DFT results

r2SCAN gives iron rhodium oxide (Fe₅RhO₉) in P3c1, No. 158 a G-modulus of 80 GPa and a Young's modulus of 214 GPa.
r2SCAN predicts that the (21-31) facet of lutetium indium oxide (Lu₃InO₆) in R-3, No. 148 has a γ_surf of 1.42 J/m2.